With DD-PBE0 on HSE06 geometries, we obtain for Cl on C's site next to Sc on Si's site in 4H-SiC (space group P63mc) (4H polytype, charge +1, spin 1/2, on the quasi-cubic site of C and the quasi-cubic site of Si, about Cs symmetry, nucleus: Si with 4 C at 1.89 to 1.90 Å and 1 Si at 2.61 Å, 2.61 Å from the atom with the most spin, mean of 2 alike) (remark: the isotropic part lacks core polarization) an isotropic HFCC of ²⁹Si of -15.8 MHz and an axial spin-dipolar term b of the ²⁹Si A-tensor (A∥ = a_iso + 2b) of -1.79 MHz.